Calculated properties

| Compound | Space group | Functional | Result |
|---|---|---|---|
| Ga2 Ni3 Sb4 | P2₁/m | r²SCAN+rVV10 | mean atomic volume 18.6 Å³/atom |
| Co1 Ni1 Si4 | P4/mmm | r2SCAN | rigidity modulus 88 GPa; elastic modulus 228 GPa |
| F1 Ir1 S1 | Pmmn | r²SCAN+rVV10 | formation enthalpy -0.96 eV per atom |
| In1 O4 Os1 | P2₁/c | r2SCAN | bulk modulus B 213 GPa |
| Fe5 Si3(221) slab | Cmmm | r2SCAN | specific surface energy 1.97 J/m² |
| Ca1 S1 Sb1 Sc1 | P4/nmm | r2SCAN | formation enthalpy -1.74 eV per atom |
| Ir1 Mg3 O6 | Ia-3 | r2SCAN | max. atomic moment 1.13 Bohr magnetons; net magnetization 0.00 T; magnetic energy difference ΔE = E_other − EFM (lowest-energy other order) -73 meV per magnetic atom |
| Ag1 Cu2 P2 | Cmcm | r²SCAN+rVV10 | mean atomic volume 16.7 Å³/atom |